Simulation summary

Within BEEF-vdW, TaPd [P4/mmm, tetragonal] is found to have a V/N of 16.6 Å³/atom.

Within PET-MAD-S 1.6 (machine-learned potential), VAl [R-3m] is found to have a formation energy of -0.10 eV/atom.